Calculated properties

## B6C (C2/m)
r2SCAN results
magnetic moment: 0.00 μB/atom

## ordered PdTe0.5S0.5 (P-4m2)
r2SCAN results
magnetic moment: 0.00 μB/atom

## TaMg2N3 (C2/m)
r2SCAN results
magnetic moment: 0.00 μB/atom

## Ga2Co (Fm-3m)
r2SCAN results
remark: the magnetic order is undecided
magnetic moment: 0.00 μB/atom

## SbTe2 (P-3m1)
r2SCAN+rVV10 results
magnetic moment: 0.00 μB/atom

## CuLiB2S4 (I-4)
HSE06 results
magnetic moment: 0.00 μB/atom

## Bi9Sb4As3 (R3m)
r2SCAN+rVV10 results
magnetic moment: 0.00 μB/atom

## LaCo4Sn3Sb9 (R3)
r2SCAN+rVV10 results
magnetic moment: 0.00 μB/atom

## KSiAsTe (Pca2_1)
r2SCAN results
magnetic moment: 0.00 μB/atom

## Sn2NaKSb2 (P3m1)
r2SCAN+rVV10 results
magnetic moment: 0.00 μB/atom

## In5AuS8 (F-43m)
r2SCAN results
magnetic moment: 0.00 μB/atom

## Ga3Cu4Ge (R3)
r2SCAN results
magnetic moment: 0.00 μB/atom

## ZnGa4Se5 (P-3m1)
r2SCAN results
magnetic moment: 0.00 μB/atom

## AlBP2 (I-42d)
r2SCAN results
magnetic moment: 0.00 μB/atom

## Mn5Ti3Ge2O20 (P2/m)
r2SCAN+U results
magnetic moment: 0.00 μB/atom

## Bi2Ga2NaKSb6 (Pmn2_1)
r2SCAN+rVV10 results
magnetic moment: 0.00 μB/atom